Computed values

ZnIr₂Fe [P4/mmm, no. 123], +3% biaxial strain parallel to (001) | MVS | calculated band gap: 0.00 eV
BeCs₄AsP [R3m, no. 160] | r2SCAN | calculated band gap: 1.30 eV
Au₃Cr [I4/mmm, no. 139] | SevenNet-l3i5 (machine-learned potential) | volume: 17.5 Å³ per atom
Pb3MoO6 [C2/m] | HSE06 | density: 8.692 g/cm³ | mean distance to the nearest neighbour: 2.067 Å | lattice constant a: 9.932 Å | lattice constant b: 5.779 Å | lattice constant c: 6.374 Å | β of the conventional cell: 121.8 °
Hf3Zn5 [Pmmm] | SevenNet-l3i5 (machine-learned potential) | lowest optical phonon at the zone centre (negative if imaginary): 58.00 cm⁻¹
Sc₃PS₂ [C2/c, no. 15] | r2SCAN | lattice constant a: 6.445 Å | lattice constant b: 11.15 Å | lattice constant c: 6.439 Å | density: 3.503 g/cm³ | mean distance to the nearest neighbour: 2.597 Å | β of the conventional cell: 109.6 °
NbScN₂ [P-3m1, no. 164] | LDA | density of states within about 0.4 eV of the Fermi level: 0.203 states/eV per atom
C10H8Br2F2Sb2Pd [P-1] | r2SCAN+rVV10 (remark: doubtful: it includes the strain energy of another functional's geometry) | formation energy: -0.04 eV per atom
Al₃Zn₃Zr₂ [Pmmm, no. 47] | HSE06 | calculated band gap: 0.00 eV
ZnSb₂SeSCl₂ [Cm, no. 8], in the unit cell of HgSb₂SeSCl₂ | AM05 | calculated smallest direct gap: 0.794 eV
La2Si2O7 [C2/m] | r2SCAN | mean electron effective mass: 0.67 electron masses
Ni₂VS₆ [C2/m, no. 12] | rVV10 | net magnetic moment: 0.12 μB per atom
Cu₄AgIr₃ [Pmm2, no. 25] | HSE06 | density of states within about 0.2 eV of the Fermi level: 0.458 states/eV per atom
CaSrBa₂Se₃S [C2/m, no. 12], C2/m chemical order, 50% hetero-pairs | HSE06 | formation energy: -2.24 eV per atom
ordered Mg₀.₅Zn₀.₅Se [R3m, no. 160] | HSE06 | lattice constant a: 4.114 Å | lattice constant c: 40.49 Å | density: 4.157 g/cm³ | mean distance to the nearest neighbour: 2.502 Å | shortest distance from Zn to its first shell of neighbours: 2.467 Å | longest distance from Zn to its first shell of neighbours: 2.505 Å
Co₃RuNb₂ [R-3m, no. 166], +3% biaxial strain parallel to (0001) | PBEsol | density of states within about 0.2 eV of the Fermi level: 1.620 states/eV per atom | energy relative to the unstrained cell: 30.77 meV/atom | mean in-plane stress, positive in tension: 12.22 GPa